Calculated properties

r2SCAN with half a core hole gives an O atom (neighbours Ga at 1.85 Å (which has 4 O), In at 2.19 Å (5 O), In at 2.21 Å (6 O), In at 2.34 Å (5 O)) in a-In-Ga-O (cation ratio In:Ga = 3:1) (no defects, quench #3, broadening = 1 eV, energy calibrated to expt. ZnO peak) (remark: such values missed their lab check; a learned potential made the glass) an onset of the O K-edge absorption (where the cross-section reaches 0.25 Mb) of 532.04 eV, a centroid of the O K-edge absorption (over 528 to 548 eV) of 538.65 eV, a peak energy of the O K-edge absorption (1st of 4 peaks) of 534.2 eV, a peak energy of the O K-edge absorption (2nd of 4 peaks) of 536.5 eV, a peak energy of the O K-edge absorption (3rd of 4 peaks) of 538.3 eV and a peak energy of the O K-edge absorption (4th of 4 peaks) of 540.5 eV.
LAK with a full core hole on r2SCAN geometries gives the mean spectrum of 8 random O atoms in InGaZnO<sub>4</sub> (amorphous, low density, 5.24 g/cm³) (no defects, quench #1, broadening = 1 eV, energy calibrated to expt. ZnO peak) (remark: such values missed their lab check; a learned potential made the glass) an onset of the O K-edge absorption (where the cross-section reaches 0.25 Mb) of 531.68 eV, a centroid of the O K-edge absorption (over 528 to 548 eV) of 538.52 eV, a peak energy of the O K-edge absorption (1st of 2 peaks) of 534.1 eV and a peak energy of the O K-edge absorption (2nd of 2 peaks) of 539.2 eV.
LAK with a full core hole on r2SCAN geometries predicts that a hydroxyl's O at interstitial H (charge +1) in amorphous In-Ga-Zn oxide (In:Ga:Zn = 1:1:4) (remark: such values missed their lab check; a learned potential made the glass; some sites include a lasting rearrangement of the glass) has an onset of the O K-edge absorption (where the cross-section reaches 0.25 Mb, with 1 eV broadening, calibrated to ZnO's measured peak, mean over 15 sites) of 533.59 eV, an onset of the O K-edge absorption (where the cross-section reaches 0.25 Mb, with 1 eV broadening, calibrated to ZnO's measured peak, lowest of 15 sites) of 532.48 eV, an onset of the O K-edge absorption (where the cross-section reaches 0.25 Mb, with 1 eV broadening, calibrated to ZnO's measured peak, highest of 15 sites) of 534.27 eV, a scatter (1σ) of the onset of the O K-edge absorption (over 15 sites) of 0.47 eV, an onset of the O K-edge absorption (where the cross-section reaches 0.25 Mb, with 1 eV broadening, calibrated to ZnO's measured peak, mean over the 3 sites where it's bonded to 1 Ga and 2 Zn) of 534.02 eV and an onset of the O K-edge absorption (where the cross-section reaches 0.25 Mb, with 1 eV broadening, calibrated to ZnO's measured peak, mean over the 4 sites where it's bonded to 1 In and 2 Zn) of 533.72 eV.
r2SCAN with a full core hole predicts that an O atom (neighbours Ga at 1.80 Å (which has 4 O), Zn at 1.87 Å (4 O), In at 2.14 Å (6 O)) in amorphous mixed oxide of indium, gallium and zinc in the atomic proportions 1:1:2 (no defects, quench #4, broadening = 1 eV, energy calibrated to expt. ZnO peak) (remark: such values missed their lab check; a learned potential made the glass) has an onset of the O K-edge absorption (where the cross-section reaches 0.25 Mb) of 532.21 eV, a centroid of the O K-edge absorption (over 528 to 548 eV) of 538.59 eV, a peak energy of the O K-edge absorption (1st of 4 peaks) of 534.6 eV, a peak energy of the O K-edge absorption (2nd of 4 peaks) of 537.8 eV, a peak energy of the O K-edge absorption (3rd of 4 peaks) of 539.5 eV and a peak energy of the O K-edge absorption (4th of 4 peaks) of 543.5 eV.
r2SCAN with a full core hole gives an O atom (neighbours Ga at 1.84 Å (which has 4 O), In at 2.21 Å (6 O), In at 2.36 Å (5 O)) in amorphous In-Ga-Zn oxide (In:Ga:Zn = 5:1:6) (defect-free, quenched sample 3, 1 eV broadening, energy scale calibrated to ZnO's measured peak) (remark: such values missed their lab check; a learned potential made the glass) an onset of the O K-edge absorption (where the cross-section reaches 0.25 Mb) of 531.52 eV, a centroid of the O K-edge absorption (over 528 to 548 eV) of 538.05 eV, a peak energy of the O K-edge absorption (1st of 4 peaks) of 532.9 eV, a peak energy of the O K-edge absorption (2nd of 4 peaks) of 535.5 eV, a peak energy of the O K-edge absorption (3rd of 4 peaks) of 536.9 eV and a peak energy of the O K-edge absorption (4th of 4 peaks) of 540.2 eV.
r2SCAN with half a core hole gives an O atom (neighbours Zn at 2.01 Å (which has 4 O), In at 2.07 Å (4 O), In at 2.20 Å (6 O); 2.69 Å from the defect) at an O vacancy (charge +2; the missing O was bonded to 2 In and 2 Zn; nearest metals Zn at 2.1 Å, In at 2.3 Å, In at 2.5 Å, Zn at 3.0 Å and Zn at 3.1 Å) in a-In-Zn-O (cation ratio In:Zn = 1:1) (1 eV broadening, energies calibrated against the measured ZnO peak) (remark: such values missed their lab check; a learned potential made the glass) an onset of the O K-edge absorption (where the cross-section reaches 0.25 Mb) of 530.94 eV, a centroid of the O K-edge absorption (over 528 to 548 eV) of 538.10 eV, a peak energy of the O K-edge absorption (1st of 3 peaks) of 533.6 eV, a peak energy of the O K-edge absorption (2nd of 3 peaks) of 537.8 eV and a peak energy of the O K-edge absorption (3rd of 3 peaks) of 542.7 eV.
r2SCAN with a full core hole predicts that an O atom (neighbours Zn at 1.91 Å (which has 4 O), Zn at 1.93 Å (4 O), Zn at 2.00 Å (4 O), In at 2.11 Å (6 O)) in a-In-Zn-O (cation ratio In:Zn = 1:3) (no defects, quench #3, broadening = 1 eV, energy calibrated to expt. ZnO peak) (remark: such values missed their lab check; a learned potential made the glass) has an onset of the O K-edge absorption (where the cross-section reaches 0.25 Mb) of 532.26 eV, a centroid of the O K-edge absorption (over 528 to 548 eV) of 538.45 eV, a peak energy of the O K-edge absorption (1st of 2 peaks) of 534.5 eV and a peak energy of the O K-edge absorption (2nd of 2 peaks) of 537.3 eV.
r2SCAN with half a core hole gives an O atom (neighbours In at 2.18 Å (which has 6 O), In at 2.21 Å (6 O), In at 2.28 Å (7 O), In at 2.30 Å (6 O)) in a-In-Ga-O (cation ratio In:Ga = 1:1) (no defects, quench #4, broadening = 1 eV, energy calibrated to expt. ZnO peak) (remark: such values missed their lab check; a learned potential made the glass) an onset of the O K-edge absorption (where the cross-section reaches 0.25 Mb) of 531.36 eV, a centroid of the O K-edge absorption (over 528 to 548 eV) of 537.95 eV, a peak energy of the O K-edge absorption (1st of 3 peaks) of 533.3 eV, a peak energy of the O K-edge absorption (2nd of 3 peaks) of 537.8 eV and a peak energy of the O K-edge absorption (3rd of 3 peaks) of 546.7 eV.
r2SCAN with half a core hole predicts that an O atom (neighbours Zn at 1.93 Å (which has 4 O), Zn at 2.02 Å (5 O), Zn at 2.05 Å (4 O), In at 2.12 Å (5 O)) in amorphous mixed oxide of indium, gallium and zinc in the atomic proportions 1:3:6 (no defects, quench #3, broadening = 1 eV, energy calibrated to expt. ZnO peak) (remark: such values missed their lab check; a learned potential made the glass) has an onset of the O K-edge absorption (where the cross-section reaches 0.25 Mb) of 531.65 eV, a centroid of the O K-edge absorption (over 528 to 548 eV) of 539.05 eV, a peak energy of the O K-edge absorption (1st of 4 peaks) of 534.4 eV, a peak energy of the O K-edge absorption (2nd of 4 peaks) of 536.0 eV, a peak energy of the O K-edge absorption (3rd of 4 peaks) of 537.8 eV and a peak energy of the O K-edge absorption (4th of 4 peaks) of 541.2 eV.
LAK with a full core hole on r2SCAN geometries predicts that an O atom (neighbours Ga at 1.87 Å (which has 4 O), In at 2.12 Å (5 O), In at 2.15 Å (5 O)) in amorphous mixed oxide of indium, gallium and zinc in the atomic proportions 2:2:1 (no defects, quench #2, broadening = 1 eV, energy calibrated to expt. ZnO peak) (remark: such values missed their lab check; a learned potential made the glass) has an onset of the O K-edge absorption (where the cross-section reaches 0.25 Mb) of 531.59 eV, a centroid of the O K-edge absorption (over 528 to 548 eV) of 538.51 eV, a peak energy of the O K-edge absorption (1st of 4 peaks) of 533.2 eV, a peak energy of the O K-edge absorption (2nd of 4 peaks) of 536.6 eV, a peak energy of the O K-edge absorption (3rd of 4 peaks) of 538.9 eV and a peak energy of the O K-edge absorption (4th of 4 peaks) of 545.0 eV.
LAK with a full core hole on r2SCAN geometries gives an O atom (neighbours In at 2.05 Å (which has 4 O), In at 2.07 Å (6 O), In at 2.10 Å (5 O); 2.6 Å from the defect) at an O vacancy (charge 0; the missing O was bonded to 1 In, 1 Ga and 1 Zn; nearest metals Ga at 1.5 Å, Zn at 1.6 Å, In at 2.1 Å, In at 3.2 Å and In at 3.4 Å) in amorphous mixed oxide of indium, gallium and zinc in the atomic proportions 4:2:3 (1 eV broadening, energies calibrated against the measured ZnO peak) (remark: such values missed their lab check; a learned potential made the glass) an onset of the O K-edge absorption (where the cross-section reaches 0.25 Mb) of 531.14 eV, a centroid of the O K-edge absorption (over 528 to 548 eV) of 538.44 eV, a peak energy of the O K-edge absorption (1st of 4 peaks) of 532.5 eV, a peak energy of the O K-edge absorption (2nd of 4 peaks) of 535.8 eV, a peak energy of the O K-edge absorption (3rd of 4 peaks) of 538.0 eV and a peak energy of the O K-edge absorption (4th of 4 peaks) of 547.3 eV.
r2SCAN with a full core hole gives an O atom (neighbours Ga at 1.89 Å (which has 5 O), In at 2.16 Å (6 O), In at 2.26 Å (6 O), In at 2.33 Å (6 O)) in amorphous mixed oxide of indium, gallium and zinc in the atomic proportions 10:1:1 (no defects, quench #3, broadening = 1 eV, energy calibrated to expt. ZnO peak) (remark: such values missed their lab check; a learned potential made the glass) an onset of the O K-edge absorption (where the cross-section reaches 0.25 Mb) of 531.82 eV, a centroid of the O K-edge absorption (over 528 to 548 eV) of 538.63 eV, a peak energy of the O K-edge absorption (1st of 4 peaks) of 534.7 eV, a peak energy of the O K-edge absorption (2nd of 4 peaks) of 537.9 eV, a peak energy of the O K-edge absorption (3rd of 4 peaks) of 540.9 eV and a peak energy of the O K-edge absorption (4th of 4 peaks) of 546.6 eV.
r2SCAN with a full core hole gives an O atom (neighbours In at 2.05 Å (which has 5 O), In at 2.07 Å (5 O), In at 2.14 Å (4 O); 2.44 Å from the defect) at an O vacancy (charge 0; the missing O was bonded to 4 In; nearest metals In at 1.6 Å, In at 2.0 Å, In at 2.2 Å, In at 2.6 Å and Ga at 3.7 Å) in amorphous mixed oxide of indium, gallium and zinc in the atomic proportions 4:1:1 (1 eV broadening, energies calibrated against the measured ZnO peak) (remark: such values missed their lab check; a learned potential made the glass; it may ionize in a larger cell) an onset of the O K-edge absorption (where the cross-section reaches 0.25 Mb) of 530.93 eV, a centroid of the O K-edge absorption (over 528 to 548 eV) of 538.34 eV, a peak energy of the O K-edge absorption (1st of 4 peaks) of 532.6 eV, a peak energy of the O K-edge absorption (2nd of 4 peaks) of 536.0 eV, a peak energy of the O K-edge absorption (3rd of 4 peaks) of 539.7 eV and a peak energy of the O K-edge absorption (4th of 4 peaks) of 542.5 eV.
LAK with a full core hole on r2SCAN geometries predicts that an O atom (neighbours In at 2.06 Å (which has 4 O), In at 2.21 Å (4 O), In at 2.24 Å (5 O); 2.84 Å from the defect) at an O vacancy (charge 0; the missing O was bonded to 3 In; nearest metals In at 1.7 Å, In at 2.0 Å, In at 2.6 Å, In at 3.8 Å and In at 3.8 Å) in In<sub>2</sub>O<sub>3</sub> (amorphous) (1 eV broadening, energies calibrated against the measured ZnO peak) (remark: such values missed their lab check; a learned potential made the glass; it may ionize in a larger cell) has an onset of the O K-edge absorption (where the cross-section reaches 0.25 Mb) of 530.27 eV, a centroid of the O K-edge absorption (over 528 to 548 eV) of 538.08 eV, a peak energy of the O K-edge absorption (1st of 6 peaks) of 531.6 eV, a peak energy of the O K-edge absorption (2nd of 6 peaks) of 535.3 eV, a peak energy of the O K-edge absorption (3rd of 6 peaks) of 536.9 eV and a peak energy of the O K-edge absorption (4th of 6 peaks) of 539.7 eV.
r2SCAN with a full core hole predicts that an O atom (of a hydroxyl; neighbours Ga at 2.07 Å (which has 5 O), In at 2.23 Å (6 O), In at 2.25 Å (5 O); H at 0.978 Å; 0.98 Å from the defect) at interstitial H (charge +1; as a hydroxyl; nearest metals Ga at 2.5 Å, In at 2.7 Å, Zn at 2.7 Å, In at 2.9 Å and Ga at 2.9 Å) in amorphous mixed oxide of indium, gallium and zinc in the atomic proportions 1:2:1 (1 eV broadening, energies calibrated against the measured ZnO peak) (remark: such values missed their lab check; a learned potential made the glass) has an onset of the O K-edge absorption (where the cross-section reaches 0.25 Mb) of 533.65 eV, a centroid of the O K-edge absorption (over 528 to 548 eV) of 539.68 eV, a peak energy of the O K-edge absorption (1st of 3 peaks) of 536.3 eV, a peak energy of the O K-edge absorption (2nd of 3 peaks) of 538.4 eV and a peak energy of the O K-edge absorption (3rd of 3 peaks) of 545.7 eV.
r2SCAN with half a core hole gives an O atom (neighbours In at 2.05 Å (which has 5 O), Ga at 2.07 Å (5 O), In at 2.24 Å (6 O), In at 2.31 Å (5 O)) in amorphous In-Ga-Zn oxide (In:Ga:Zn = 2:1:1) (defect-free, quenched sample 1, 1 eV broadening, energy scale calibrated to ZnO's measured peak) (remark: such values missed their lab check; a learned potential made the glass) an onset of the O K-edge absorption (where the cross-section reaches 0.25 Mb) of 531.32 eV, a centroid of the O K-edge absorption (over 528 to 548 eV) of 538.64 eV, a peak energy of the O K-edge absorption (1st of 3 peaks) of 533.8 eV, a peak energy of the O K-edge absorption (2nd of 3 peaks) of 540.7 eV and a peak energy of the O K-edge absorption (3rd of 3 peaks) of 546.3 eV.